## AsCa₂Na₂P [P4mm]
PET-OMat-S (machine-learned potential) results
lowest zone-centre optic mode frequency (negative when imaginary): -57.14 cm-1

## Nb₃Sc₄Se [Cmmm]
OFR2 results
cell volume per atom: 20.7 A^3/atom

## C₂TiW₂ [Immm]
HSE06 hybrid DFT results
E_f: -0.36 eV atom⁻¹

## CuRu₂Ti₃ [P4/mmm]
PET-MAD-S 1.6 (machine-learned potential) results
bulk modulus B_0: 139 GPa

## B3 beryllium sulfide
PET-OMat-S+D3(BJ) (machine-learned potential) results
lattice thermal conductivity at 300 K, averaged over x, y and z: 218.3 W/(m·K)
lattice thermal conductivity (κ_xx + κ_yy + κ_zz)/3 at 300 K with one isotope per element: 242.6 W/(m·K)

## iridium monoboride [P6₃/mmc]
HSE06 hybrid DFT results
lowest zone-centre optic mode frequency (negative when imaginary): 160.8 cm-1

## tetragonal BTO, biaxially strained by -2.4% in the (110) plane
SOGGA results
energy relative to the unstrained structure: 14.91 meV/atom
mean in-plane stress (negative in compression): -8.104 GPa

## Cu₃S₃SeV [R3m]
r²SCAN+SOC results
calculated VBM–CBM gap: 1.10 eV

## AsAu₂Ca₂P [C2/m]
r2SCAN meta-GGA results
shear modulus (VRH average): 36.65 GPa
modulus of elasticity (Hill average): 94.19 GPa
max. Γ phonon freq. (computed cell): 301.4 cm-1
ν (Hill average): 0.285
aggregate compressional wave velocity V_P: 4.050 km/s
shear sound speed (polycrystalline): 2.221 km/s

## Au₂RhTa [P4/mmm]
r2SCAN meta-GGA results
E_f: 0.03 eV atom⁻¹

## CuIr3 [Cmmm]
DFT-LDA results
cell volume per atom: 13.3 A^3/atom

## In2Al2PSb3 [R3m], -2% biaxial strain in the (0001) plane
DFT-LDA results
electronic density of states near the Fermi level (within about 0.2 eV): 0.065 states/eV per atom

## N₆Ta₂TiW₃ [P3m1]
PET-OMat-S (machine-learned potential) results
shear modulus (VRH average): 169.3 GPa
modulus of elasticity (Hill average): 432.8 GPa
elastic modulus C11: 584.4 GPa
elastic modulus C12: 177.8 GPa
elastic modulus C13: 199.3 GPa
elastic modulus C33: 609.0 GPa

## Mg₂SeTe [I4̄2d], biaxially strained by +2.4% in the (001) plane
HSE06 hybrid DFT results
calculated lowest direct band-gap energy E_dir: 3.059 eV

## As₂BePb₂Sb₂Zn [P1]
DFT (PBEsol) results
E_f: 0.08 eV atom⁻¹

## AgBr₆NaPt [P312]
TASK results
conduction-band effective mass: 2.31 m₀

## MgSSc₂SeTe₂ [P1]
DFT-LDA results
m_h* (harmonic average over directions): 1.607 m₀

## strontium aluminate [Pnma], P = 10 GPa
DFT (PBEsol) results
remark: without LO-TO splitting
highest optical phonon frequency at Γ: 783 cm-1

## rubidium hydrogen selenide [P2₁/m]
EV93 results
calculated lowest direct band-gap energy E_dir: 3.323 eV

## CdSSe₅Zn₅ [Cm], +2.4% shear, axes [001] and [010]
r2SCAN meta-GGA results
lowest zone-centre optic mode frequency (negative when imaginary): 39.48 cm-1

## C₂S₂Sc₃Y [P3m1]
SevenNet-0 (machine-learned potential) results
shear modulus (VRH average): 71.38 GPa
modulus of elasticity (Hill average): 176.9 GPa
elastic modulus C11: 193.0 GPa
elastic modulus C12: 56.84 GPa
elastic modulus C13: 69.72 GPa
elastic modulus C33: 250.5 GPa

## Mn2Pt3 [I4/mmm]
HSE06 hybrid DFT results
remark: not the ground state
net magnetic moment μ: 1.89 μ_B/atom

## AgTaS3 [Cmcm]
BLYP results
electronic density of states near the Fermi level (within about 0.2 eV): 0.030 states/eV per atom

## iron monosilicide [P6₃/mmc]
SCAN results
electronic density of states near the Fermi level (within about 0.2 eV): 0.702 states/eV per atom
average band velocity magnitude at E_F: 3.869 10⁵ m/s
spin polarisation near the Fermi level: -50.08 %
largest local spin magnetic moment μ_spin: 2.253 μB